gaseous GaCl2(NHtBu), name: (tert-butylamido)dichlorogallium | r2SCAN-D4//ωB97X-D3(BJ) (remark: this method's mean absolute error is over its lab check's limit) | first vertical ionization energy: 8.86 eV
gaseous GaF2(OH), name: difluoro(hydroxo)gallium | PBE0-D3(BJ)//ωB97X-D3(BJ) (remark: not checked against measurements) | first vertical ionization energy: 12.73 eV | first adiabatic ionization energy: 11.78 eV | vertical electron affinity (VEA): 0.45 eV | AEA: 1.40 eV | negative-ion vertical detachment energy: 2.74 eV
gaseous GaCl2(OCH2CF3), name: dichloro(2,2,2-trifluoroethoxo)gallium | ωB97M-V//ωB97X-D3(BJ) (remark: not checked against measurements) | first vertical ionization energy: 11.22 eV | first adiabatic ionization energy: 10.31 eV | AEA: 1.86 eV | negative-ion vertical detachment energy: 3.59 eV
gaseous AlMe2(dmae), name: (2-dimethylaminoethoxo)dimethylaluminium | ωB97M-V//ωB97X-D3(BJ) (remark: not checked against measurements) | first vertical ionization energy: 8.65 eV | first adiabatic ionization energy: 8.02 eV
gaseous SnMe2(NMe2), name: (dimethylamido)dimethyltin | B2GP-PLYP-D3(BJ)//ωB97X-D3(BJ) (remark: not checked against measurements) | first vertical ionization energy: 6.62 eV | first adiabatic ionization energy: 5.94 eV | vertical electron affinity (VEA): 1.05 eV | AEA: 1.68 eV | negative-ion vertical detachment energy: 2.34 eV
gaseous Al(iBu)3, name: triisobutylaluminium (TIBA) | r2SCAN-D4//ωB97X-D3(BJ) (remark: this method's mean absolute error is over its lab check's limit) | first vertical ionization energy: 8.20 eV
gaseous PdS, name: palladium monosulfide | r2SCAN-D4//ωB97X-D3(BJ) (remark: not checked against measurements) | first vertical ionization energy: 8.61 eV | first adiabatic ionization energy: 8.61 eV | vertical electron affinity (VEA): 1.85 eV | AEA: 1.86 eV | negative-ion vertical detachment energy: 1.88 eV
gaseous SnH(OMe), name: hydrido(methoxo)tin | r2SCAN-D4//ωB97X-D3(BJ) (remark: not checked against measurements) | first vertical ionization energy: 8.87 eV | first adiabatic ionization energy: 8.39 eV | vertical electron affinity (VEA): 0.84 eV | AEA: 1.03 eV | negative-ion vertical detachment energy: 1.12 eV
gaseous InCl2(NEtMe), name: dichloro(ethylmethylamido)indium | PBE0-D3(BJ)//ωB97X-D3(BJ) (remark: not checked against measurements) | first vertical ionization energy: 8.31 eV | vertical electron affinity (VEA): 0.41 eV | AEA: 1.81 eV | negative-ion vertical detachment energy: 2.60 eV
gaseous HfCp(NMe2), name: (cyclopentadienyl)(dimethylamido)hafnium | PBE0-D3(BJ)//ωB97X-D3(BJ) (remark: not checked against measurements) | first vertical ionization energy: 6.03 eV | adiabatic ionization energy (rearranged cation): 5.34 eV | vertical electron affinity (VEA): 0.27 eV | AEA: 0.33 eV | negative-ion vertical detachment energy: 0.34 eV
gaseous CFI3, name: fluorotriiodomethane | CCSD(T)//ωB97X-D3(BJ) | first vertical ionization energy: 9.23 eV
gaseous YBr2, name: yttrium dibromide | ωB97M-V//ωB97X-D3(BJ) (remark: not checked against measurements) | first vertical ionization energy: 6.62 eV | first adiabatic ionization energy: 6.54 eV | vertical electron affinity (VEA): 1.50 eV | AEA: 1.70 eV | negative-ion vertical detachment energy: 1.77 eV
gaseous Si(CH2SiMe3)Cl3, name: trichloro(trimethylsilylmethyl)silane | r2SCAN-D4//ωB97X-D3(BJ) (remark: not checked against measurements) | first vertical ionization energy: 9.78 eV | first adiabatic ionization energy: 9.19 eV | negative-ion vertical detachment energy: 2.62 eV
gaseous Mo(MeCp)(CO)2(NO), name: dicarbonyl(methylcyclopentadienyl)(nitrosyl)molybdenum | ωB97M-V//ωB97X-D3(BJ) (remark: not checked against measurements; the double hybrid and the other functionals disagree) | first vertical ionization energy: 7.66 eV | first adiabatic ionization energy: 7.29 eV
gaseous BMe2(NEtMe), name: (ethylmethylamino)dimethylborane | CCSD(T)//ωB97X-D3(BJ) | first vertical ionization energy: 8.97 eV
gaseous TiF, name: titanium monofluoride | B2GP-PLYP-D3(BJ)//ωB97X-D3(BJ) | first vertical ionization energy: 6.93 eV
gaseous SnH2(C2H4), name: (ethylene)dihydridotin | CCSD(T)//ωB97X-D3(BJ) (remark: not checked against measurements) | first vertical ionization energy: 8.22 eV | first adiabatic ionization energy: 7.78 eV | AEA (anion consists of loosely bound fragments): 0.80 eV | anion VDE (anion is a weakly bound complex of fragments): 1.26 eV
gaseous CFBrI, name: bromofluoroiodomethyl radical | CCSD(T)//ωB97X-D3(BJ) (remark: not checked against measurements) | first vertical ionization energy: 8.42 eV | vertical electron affinity (VEA): 1.06 eV | AEA: 2.45 eV | negative-ion vertical detachment energy: 3.37 eV
gaseous GeBr2I2, name: dibromodiiodogermane | ωB97M-V//ωB97X-D3(BJ) | first vertical ionization energy: 9.77 eV
gaseous TiCl4(OMe2), name: tetrachloro(dimethyl ether)titanium | B2GP-PLYP-D3(BJ)//ωB97X-D3(BJ) (remark: not checked against measurements) | first vertical ionization energy: 10.68 eV | first adiabatic ionization energy: 9.63 eV | vertical electron affinity (VEA): 1.95 eV | AEA: 2.48 eV | negative-ion vertical detachment energy: 2.85 eV
gaseous SnMe3(NHtBu), name: (tert-butylamido)trimethyltin | r2SCAN-D4//ωB97X-D3(BJ) (remark: not checked against measurements) | first vertical ionization energy: 7.56 eV | first adiabatic ionization energy: 7.08 eV